Simulation summary

compound; symmetry; case; theory; density of states N(E) averaged over approximately EF ± 0.2 eV [states/eV per atom]
C49 TiSi2; Cmcm; (001) surface, 7.1 Å film; r2SCAN; 0.421